First-principles data

Compound; Space group; Theory; Length of lattice vector a [Å]; b lattice parameter [Å]; Unit-cell edge length c [Å]; Calculated density [g/cm3]; Average nearest-neighbor distance [Å]; Conventional unit cell angle β [degrees]
CuGaO4Si; No. 9; GGA-PBE; 6.047; 10.73; 5.754; 4.524; 1.709; 117.6